BeNiMg2Ge2 (P-4m2) (spin-orbit: if heavy) was studied in r²SCAN, where its electron-phonon resistivity at 300 K along the direction of highest conductivity equals 12.42 μΩ-cm, its electrical resistivity anisotropy ratio (max/min) equals 2.09, its electrical resistivity due to phonon scattering at 77 K in the Ziman approximation, using r2SCAN with any correction for spin-orbit interaction equals 2.26 μΩ-cm, its relative increase in electron-phonon resistivity with temperature at 300 K in r²SCAN (spin-orbit correction included, if any) equals 0.376 % per K, its electron Drude lifetime τD at T = 300 K from r2SCAN, with spin–orbit correction if any equals 11.1 fs and its plasma frequency ωp (r²SCAN, with any spin-orbit correction) equals 5.41 eV.